| Crystal | Space group | Case | Theory | Remark | Result |
|---|---|---|---|---|---|
| Li4TeSeO6 | P1 | 1 + 1 superlattice | WC | - | average electron effective mass 1.06 m_e |
| GaInAlP2As | Pmm2 | superlattice period 1 + 1 | MS2 | - | heat of formation -0.43 eV atom⁻¹ |
| BiSbSTe2 | - | sheet, two layers, parallel, Te over Sb | r2SCAN+D3(BJ) | - | cell length a 4.192 Å; average nearest-neighbor distance 2.924 Å; geometric thickness (center to center of the outermost atoms) 17.46 Å; center-to-center interlayer distance 10.26 Å |
| FeCoNi2B4 | Pmm2 | 1 + 1 superlattice | SevenNet-l3i5 (machine-learned potential) | - | volume 8.1 Å³/atom |
| MnPb2Se2Te | P3m1 | - | WC | doubtful: it includes the strain energy of another functional's geometry | heat of formation -0.39 eV atom⁻¹ |
| ordered HgTe0.5Se0.5 | P3m1 | superlattice period 4 + 4 | DFT (r2SCAN) | - | volume 32.6 Å³/atom |
| ZrTe2 | - | sheet, two layers, parallel, Te over a deeper Te | PBE+D3(BJ) | - | electronic density of states near the Fermi level (within about 0.2 eV) 0.319 states/eV per atom; bilayer E_bind per unit area 0.538 J m⁻² |
| BiSbSe2Te | - | 2D sheet | r2SCAN+D3(BJ) | doubtful: it includes the strain energy of another functional's geometry | heat of formation -0.20 eV atom⁻¹ |
| CuLi2Ge | F-43m | - | MACE-MPA-0 (machine-learned potential) | - | volume 13.4 Å³/atom |
| RuTiLaKO6 | P4/mmm | superlattice period 2 + 2 | DFT (PBEsol) | - | calculated density 5.921 g/cc; average nearest-neighbor distance 2.094 Å; cell length a 3.898 Å; c-axis lattice parameter 15.62 Å; mean bond length at the Ru site for 6-fold coordination 1.964 Å; mean bond length at the Ti site for 6-fold coordination 1.952 Å |
| MoWSe2Te2 | P-6m2 | 1 + 1 superlattice | MACE-MPA-0+D3(BJ) (machine-learned potential) | - | heat of formation -0.37 eV atom⁻¹ |
| CdPb3Se4 | R-3m | - | DFT (PBE) | - | average electron effective mass 0.13 m_e |